HfO$_{6}$Sb$_{2}$Sr (space group R3, rhombohedral) / GGA-PBEsol / heat of formation: -2.3 eV/atom
PbBrI (space group P21/m), +2% biaxial strain in the (100) plane, other dimensions held / r²SCAN / calculated E$_{g}$^dir: 2.881 eV
As$_{2}$Li$_{4}$Sr (space group R$\bar{3}$m, rhombohedral) / GGA-PBEsol / bulk modulus: 39 GPa
Ni$_{2}$Ti (space group Fd$\bar{3}$m, cubic), -1.6% uniaxial deformation along [001] / PET-OMAD-S (machine-learned potential) / atomic volume: 12 Å^3/atom
MgAgAs-type GePtTi / OFR2 / calculated E$_{g}$^dir: 1.911 eV
Al$_{2}$BaS$_{4}$ (space group I422, tetragonal) / r²SCAN / calculated band gap E$_{g}$: 4.2 eV; vs experimental value: Al2BaS4 (cubic, Pa-3): band gap = 4.1 eV
KRbBr2 (space group Fm-3m, No. 225) / SOGGA / atomic volume: 32 Å^3/atom
Ag$_{3}$Cu$_{2}$Zr$_{3}$ (space group P$\bar{6}$2m, hexagonal) / HSEsol / electronic DOS in a window of about ±0.2 eV centered on the Fermi energy: 0.753 states/eV per atom
SiTa$_{2}$ (space group I4/mcm, tetragonal), under biaxial strain of +1.5% in the (001) plane / r²SCAN / electronic DOS in a window of about ±0.2 eV centered on the Fermi energy: 0.493 states/eV per atom / strain energy: 9.286 meV atom⁻¹ / half-trace of the in-plane stress tensor (compression negative): 6.212 GPa
SrAl2Te4 (space group I422), -1.5% biaxial strain in the (001) plane / r²SCAN / lowest Γ-point phonon frequency excluding acoustic modes (imaginary reported as negative): 41.13 1/cm / average high-frequency dielectric constant: 6.583 / directionally averaged long-wavelength refractive index: 2.566
Al$_{2}$LiMg$_{3}$Zn$_{6}$ (space group R3m, rhombohedral) / GGA-PBEsol / atomic volume: 16 Å^3/atom
Ag$_{3}$Ni (space group P4/mmm, tetragonal) / GGA-PBEsol / bulk modulus: 138 GPa